Simulation summary

| Compound | Case | Functional | Remark | Result |
|---|---|---|---|---|
| Si-Cl bond scission by HF in the halogen-etched Si model cluster Si(SiH₃)₃-Cl in water | 6 additional explicit water molecules, 1 M etchant, associative mechanism | PBE0-D3(BJ)/SMD//B3LYP-D4 | this method missed its lab check; rough, as its top isn't a saddle | free energy of activation ΔG_act (25 °C, max. rise from reactants or any prior minimum) 38.5 kJ mol⁻¹; decadic logarithm of the Eyring–Polanyi rate per bond in s⁻¹ at 25 °C with etchant at 1 mol dm⁻³ 6.0 |
| RhH(PF₃)₃ + SiH₄ → RhH₂(SiH₃)(PF₃)₃ (gas phase, oxidative addition) | - | ωB97M-V//ωB97X-D3(BJ) | - | Eckart tunneling coefficient of the highest-lying transition state at 100 °C 1; Eckart tunneling coefficient of the highest-lying transition state at 200 °C 1; Eckart tunneling coefficient of the highest-lying transition state at 300 °C 1; Eckart tunneling coefficient of the highest-lying transition state at 400 °C 1 |
| titanium-doped o-Hf₀.₅Zr₀.₅O₂ (Pbcn), dopant content 12.5% of cation sites | ε_xx = ε_yy = +2% referred to the polar phase's (111) plane, this phase's own lowest-energy orientation, one SQS realization, Hf₁₄Zr₁₄Ti₄O₆₄ | r2SCAN+rVV10 | - | volume per cation 35.21 Å³; mean biaxial stress (tension positive) 2.6 GPa |
| bare monoclinic-phase HfO₂ (1̄11) substrate | surface Hf atom (bonded to H and 6 O; 0.9 Å below the adsorbate-free surface's top heavy atom) beside intact adsorbed SiH(NMe2)3, surface concentration Γ = 0.76 nm⁻² | HSE06 ΔSCF on r2SCAN+rVV10 geometries | its lab check passed, but had no case like this; its calibration, in a metal, may not carry over; less sure for a transition metal in a compound | BE(Hf 4f7/2) relative to E_vac of the surface prior to adsorption (single-line experimental calibration) 21.21 eV |
| gas-phase dissociative ionization e⁻ + ScCl3(NMe3) → ScCl2(NMe3)⁺ + Cl + 2 e⁻ | - | PBE0-D3(BJ)//ωB97X-D3(BJ) | not checked against measurements | thermodynamic threshold energy at 0 K 11.18 eV |
| SnSSe (Se-Sn-S from the bottom) on GaSe bilayer with the GaSe layer on AbbA and the SnSSe layer on CaB sites | stacking notation starts at the bottom, capitals mark anions, common in-plane lattice imposed on the layers | HSE06-D3(BJ) on r2SCAN+rVV10 geometries | not checked against measurements; sensitive to the layer spacing, which this method didn't relax | ΔE relative to the AbbA BcA configuration 2.99 meV per unit cell |
| surface-fluorinated α-Al₂O₃(0001), 15.3 F nm⁻² | ligand transfer F* + CH3COCl → Cl* + CH3COF, which hands Cl to a top Al atom (originally bonded to 3 O and 3 F), cell area 1.37 nm² | r2SCAN+rVV10 | the saddle covers only part of the step | Bader atomic charge of the reacting fluorine atom in the transition-state structure -0.91 e; Bader atomic charge of the reacting carbon atom in the transition-state structure 1.26 e; Bader atomic charge of the reacting chlorine atom in the transition-state structure -0.65 e |
| isolated Sn adatom on Ir(111) | - | transition-state theory on RPBE with r2SCAN+rVV10's prefactor | the same calculation in r2SCAN+rVV10 missed its lab check on barriers | k_hop per path along the easiest direction (T = 25 °C) 2.3e+10 s⁻¹; k_hop per path along the easiest direction (T = 100 °C) 5.3e+10 s⁻¹ |
| rutile GeO₂ | nearest-neighbor Sb_Ge–V_Ge pair, charge -2, spin 1/2, about C1 symmetry, nucleus: Ge with 6 O at 1.87 to 1.94 Å, 3.27 Å from the atom with the most spin | DD-PBE0 on HSE06 geometries | the isotropic part lacks core polarization | isotropic component of the germanium-73 hyperfine tensor 1.42 MHz; ⁷³Ge axial hyperfine parameter b (defined by A∥ = a + 2b) -0.08 MHz |
| NbOI₂-type monolayer of NbOClBr (Cl above, Br below) | optimized from a polar starting geometry | DFT (LDA) | the same calculation in r2SCAN+rVV10 missed its lab check | metal-site polar displacement along the M–O chains 0.041 Å |
| aqueous conversion of [WF4(H2O)2] (octahedral, triplet) to [WF4(H2O)2] (octahedral, singlet) | - | LC-ωPBE-D3(BJ)/SMD//B3LYP-D4 with no outer waters | not checked against measurements | ΔG°(25 °C) 76.7 kJ mol⁻¹ |
| fluorine substituting for oxygen in amorphous indium gallium zinc oxide (In:Ga:Zn = 10:1:1) | site: O, original coordination: 4 In (2.09, 2.15, 2.26, 2.42 Å) | DFT-HSE06 | a learned potential made the glass; not checked against measurements; one site in one model | Fermi level, counted upwards from the conduction band minimum, at which the ion takes two electrons and parts into a neutral O vacancy and a distant ion (charge +1) 0.75 eV |
| the reaction Al(Me-amd)I2* → Al(Me-amd)I* + I* on Al-terminated NiAl(100) | Me-amd: N,N'-dimethylacetamidinate | harmonic transition-state theory on optB88-vdW//rev-vdW-DF2 | the same calculation in rev-vdW-DF2 missed its lab check on barriers; close to its periodic image, so may depend on the cell's size; no saddle was found on the path | log10(k_rev/s⁻¹) at 300 °C, per site at unit coverages 9.3; log10 of the fraction of gas-phase collisions with the surface that lead to reaction at 300 °C 0.0 |
| reaction Ru(CH2CHCH2)2(cod)* → Ru(CH2CHCH2)2* + cod* on Ru(0001) precovered with 7.5 O per nm² | 1.59 nm² cell, cod: 1,5-cyclooctadiene | rev-vdW-DF2 | - | d_TS(Ru-C), breaking bond 2.64 Å; magnitude of the imaginary frequency at the transition state in the rigid-slab approximation 20 cm^-1; net QTAIM charge on the adsorbate in the transition state 0.55 e; change in forward activation energy on including zero-point energy -0.05 eV |
| metal-ferroelectric-metal stack of (111)-oriented Pca2_1 Hf₀.₅Zr₀.₅O₂ and Pt(111) electrodes at zero bias | 6 cation planes thick, ordered alloy, fcc Pt strained to fit the film, abrupt single-domain model, polarization counted from cubic fluorite, with Nb in place of all the outermost cations and 1/2 O added for each outermost cation at its top interface, at the top electrode | LDA on r2SCAN+rVV10 geometries | the same calculation in r2SCAN+rVV10 missed its lab check; an electrode reconstructed; rough, as the potential in the film isn't linear; includes any change in the interface's bonding | ferroelectric modulation of the electron barrier height (polarisation away from minus towards the electrode) 0.03 eV |
| glassy InGaZnO₄ | reaction In-O + H2S → In-SH + H-O of one molecule with one In-O bond, one typical site with d(In–O) = 2.12 Å, CN(attacked In) = 5 O, CN(leaving O) = 4 In, ∠In–O–In = 90°, 99° and 117° to this bond | rev-vdW-DF2 on r2SCAN+rVV10 geometries | barely checked against measurements; a learned potential made the glass; other bonds change too; probably about 0.2 eV too low, to judge by coupled cluster on molecules; the search is unsure in glasses with a metal; the attacked bond doesn't fully break | transition state energy E_TS (referenced to the free gas and pristine glass) 3.97 eV |
| α-AlF3(01-12) at its fivefold site | reaction Al(N2H4)2* + 3 F* → Al vacancy + AlF3(N2H4)2(g) at a top Al atom (originally bonded to 5 F), 1.92 nm² cell | HSE06-D3(BJ)//r2SCAN+rVV10 | not checked against measurements; a state may be metastable | desorption energy (E_des) of the etch product 5.49 eV |
| gas-phase dissociative electron attachment e⁻ + ZnCpCl → ZnCl⁻ + Cp | - | CCSD(T)//ωB97X-D3(BJ) | not checked against measurements | thermodynamic threshold energy at 0 K 1.09 eV |
| Ru_5 on clean GaN(101̄0) | most stable configuration found, no reaction with the surface | r2SCAN+rVV10 | this method missed its lab check; the intact adatom is only metastable; a larger cell may hold a lower, longer shape | E_b = [n E_adatom/slab − E_cluster/slab − (n − 1) E_slab]/n 1.57 eV; energy cost of splitting off one atom as an isolated adatom 2.34 eV |
| the reaction Pt(acac)2* + O* → Pt(CH3C(O)CHC(CH2)O)(acac)* + OH* on Pt(111) | acac: acetylacetonate | r2SCAN+rVV10//rev-vdW-DF2 | this method puts whole depositions too far uphill | reaction energy E_rxn, non-interacting separate adsorbates -0.42 eV |
| α-cristobalite SiO₂(101) surface with 4.9 single silanol groups per nm² | band of the bend of OH bonded to Si (one mode per cell) at the reacting site after the step O-H* + Ir(EtCp)(cod) → O-Ir(cod)* + EtCpH (cod = 1,5-cyclooctadiene), simulation cell of 1.6 nm² | rev-vdW-DF2 | not checked against measurements; the product may have lower forms | IR intensity per cell with the field normal to the surface 27 km/mol |
| silicon-rich amorphous SiN:H network in which H makes up 13% of the atoms (Si₅₂N₅₆H₁₆ cell) | one Ar atom, at one cell's bottleneck, in a ring of 6 Si and 4 N atoms, centred 1.83 Å from the nearest atom of the undisturbed glass, closest contact Ar to N 2.42 Å | rev-vdW-DF2 on r2SCAN+rVV10 geometries | not checked against measurements; the glass is a bond-switching model | permeation activation energy E_P (maximum along the most favorable pathway through the glass, measured from the free gas) 4.74 eV; diffusion energy barrier ΔE_diff (top of the easiest pathway through the glass, with the lowest-energy site as zero) 4.80 eV |
| reaction MoCp(CO)2(NO)* → Mo(CO)2(NO)* + (Cp)* on Mo(110) precovered with 4.6 NH per nm² | A = 1.75 nm² | harmonic transition-state theory on optB88-vdW//rev-vdW-DF2 | the same calculation in rev-vdW-DF2 missed its lab check on clean surfaces' barriers; an adsorbed state may be short-lived; the barrier may be far too high, as the path may not begin at the reactant's lowest pose; DFT didn't follow the whole path; may be too fast, as any rise to the separated fragments isn't counted | log10 of the rate constant of the forward reaction in s⁻¹ at 200 °C -12.9; log10 of the rate constant of the forward reaction in s⁻¹ at 300 °C -8.3; log10 of the rate constant of the forward reaction in s⁻¹ at 400 °C -5.0 |
| reaction Rh(CH2CHCHCH2)(Cp)* → Rh(CH2CHCCH2)(Cp)* + H* on Rh(211) precovered with 1.7 (Cp) per nm² | A = 1.78 nm² | rev-vdW-DF2 | this method missed its lab check on clean surfaces' barriers; the layer rearranges into a higher form than its reference, and a lower one may exist; the search may have missed a lower arrangement of the layer; it binds differently on the clean surface | change in apparent activation energy relative to the clean surface, both measured from the gas phase 0.75 eV |
| bare RuAl(110) | ordered monolayer of the thiol C11H25NS (R-SH → RS* + ½ H2, R = 11-aminoundecyl), 3.99 molecules per nm², 1 per cell | optB88-vdW on rev-vdW-DF2 geometries | not checked against measurements; r2SCAN+rVV10's magnetism here may be an artefact | energy change per molecule on reaction of the gas with the uncoated surface (negative if energy is released) -3.44 eV |
| TiN(100) (clean surface) | Cl atom (in Cl3Si; bonded to Si; one of 2 alike) of the adsorbed product of the step Si2Cl6 → SiCl3* + SiCl3* (SiCl3 = trichlorosilyl), surface concentration Γ = 0.86 nm⁻² | r2SCAN on r2SCAN+rVV10 geometries | the product may have lower forms | Bader atomic charge q(Cl) in the electronic ground state -0.75 e |
| the reaction SiBr2CH3* → CH3* + SiBr2* on Mo/Si-terminated tetragonal MoSi2(110) | - | RPBE//rev-vdW-DF2 | not checked against measurements | reaction energy E_rxn, non-interacting separate adsorbates 0.68 eV |
| conversion of adsorbed Hf(NH₃)F₂ to adsorbed Hf(NH₂)(HF)F on the Hf/N-terminated HfN(100) surface | - | harmonic transition-state theory on optB88-vdW//rev-vdW-DF2 | the same calculation in rev-vdW-DF2 missed its lab check on barriers; the path's real top is probably higher; probably too high; only an estimate, as no saddle converged | log10 of the rate constant of the forward reaction in s⁻¹ at 200 °C -12.9; log10 of the rate constant of the forward reaction in s⁻¹ at 300 °C -8.2; log10 of the rate constant of the forward reaction in s⁻¹ at 400 °C -4.8; lg(k_rev/s⁻¹) at 300 °C 4.9 |
| amorphous indium gallium zinc oxide with an atomic ratio of In:Ga:Zn = 1:3:6 | Zn atom (with a share of the trapped electrons; neighbours O at 2.03, 2.06 and 2.07 Å; nearest metal Ga at 2.56 Å; 1.42 Å from the defect) at an O vacancy (charge 0; the missing O was bonded to 1 Ga and 3 Zn; nearest metals Zn at 1.4 Å, Ga at 1.6 Å, Zn at 2.4 Å, Zn at 2.6 Å and Zn at 3.3 Å) | DFT-r2SCAN | such values missed their lab check; a learned potential made the glass; includes a lasting rearrangement of the glass; the sign means little, as η is near 1 | nuclear quadrupole coupling constant C_Q of ⁶⁷Zn 12.3 MHz; quadrupole asymmetry parameter η 0.86 |
| diamond cubic Si | complex formed by Au at a substitutional site and interstitial vanadium, total magnetic moment 2 μB for q = 0 and 3 μB for q = -1 | DD-r2SCAN | such values missed their lab check | luminescence band width at 0 K for capture of an electron by the defect with charge 0 0.11 eV; emission FWHM at 0 K for hole capture in charge state -1 0.07 eV |
| amorphous InGaO_x (In/Ga = 1/5) | O atom (bonded to 1 In and 3 Ga; to 1 In and 2 Ga without the defect; 2.50 Å from the defect) at an O vacancy holding one H (charge -1; as H on metal; the missing O was bonded to 3 Ga; nearest metals Ga at 1.9 Å, Ga at 2.1 Å, Ga at 2.2 Å, Ga at 3.2 Å and Ga at 3.3 Å) | LAK on r2SCAN geometries | such values missed their lab check; a learned potential made the glass; metals trap two of the electrons, and in HSE06 such forms are almost never as stable as charge +1 | ¹⁷O NMR quadrupolar coupling parameter C_Q -2.70 MHz |
| monoclinic ZrO₂ | nearest-neighbor Al_Zr–Cl_O pair, charge -1, spin 1/2, on the O site with 3 Zr at a mean 2.09 Å, about C1 symmetry, nucleus: Zr with 7 O at 2.03 to 2.33 Å, 3.96 Å from the atom with the most spin | r2SCAN on HSE06 geometries | hardly checked against measurements for such a metal; much of the isotropic part may be the PAW potential's error; the isotropic part is numerically unsure by about 3 MHz; the orbital term is left out, and may be large; the isotropic part lacks core polarization; in a test radical the isotropic part was over 25% off the all-electron value | isotropic hyperfine parameter a for zirconium-91 5.67 MHz |